Computed values

* amorphous Si39Ta38La23 oxide: r²SCAN (remark: a learned potential made the glass) static dielectric constant 12.0
* melt-quenched amorphous Zr0.65Ta0.35O2.175: r²SCAN with HSE06's shift (remark: a learned potential made the glass) calculated optical band gap Eg from the Tauc plot 4.83 eV, n at 633 nm 2.184